DFT results

Compound  Symmetry  Case  Method  Surface energy [J m⁻²]
monoclinic Nb$_2$ScO$_6$(010) surface  P2$_1$/c  -  r²SCAN  0.97
Cu7S4  P-43m  (110) surface  r²SCAN  0.30
orthorhombic Sc$_2$BaTe$_4$(111) surface  Pnma  -  r²SCAN  0.53
trigonal Th$_2$Sc$_3$RbSe$_6$(01-13) surface  P-3m1  -  r²SCAN  0.56
tetragonal ordered Ba$_{0.75}$Sr$_{2.25}$BiIBr$_2$(001) surface  P4/mmm  -  r²SCAN  0.22
orthorhombic InSc$_3$Cu$_4$Ba$_6$O$_{10}$S$_4$(111) surface  Amm2  -  r²SCAN  0.82
tetragonal Mg$_4$BaSi$_2$(301) surface  P4$_2$/mnm  -  r²SCAN  0.74
tetragonal CuLaSb$_2$(101) surface  P4/nmm  -  PBEsol  0.85
CuAu-type GaCuS$_2$(113) surface  -  -  r2SCAN+rVV10  0.77
tetragonal GaEu$_3$O(100) surface  I4/mcm  -  r²SCAN  0.73
monoclinic V$_2$Ca$_5$O$_{10}$(100) surface  P2$_1$/c  -  r2SCAN+U  0.69
tetragonal ordered Ta$_{1.5}$Nb$_{0.5}$WRe$_2$(103) surface  I4/mmm  -  r²SCAN  3.68